When a Co substitutional on Au (Co_{Au}) (site 4 of 4) in Au9CuIn2 (P4/mmm) (substituted fraction x = 1/18) is calculated with AM05 (remark: doubtful: it includes the strain energy of another functional's geometry), the substitution energy is 1.08 eV.

We ran HSE06 hybrid DFT on Ba2CdSe2F2 (P-4m2) and found that its theoretical widest band gap in the vicinity of the Fermi level is 2.883 eV and its theoretical gap between the highest occupied and lowest unoccupied levels is 2.883 eV.

When a neutral missing O atom (v_{O}) (site 2 of 3) in CdZn2O3 (Cc) (36-atom simulation cell, with respect to the elemental phases) is calculated with DFT (PBEsol), the defect formation enthalpy ΔHf is 3.28 eV.

When CdZn5S2Se4 (P1) is calculated with HSE06 hybrid DFT, the theoretical widest band gap in the vicinity of the Fermi level is 2.412 eV and the theoretical gap between the highest occupied and lowest unoccupied levels is 2.412 eV.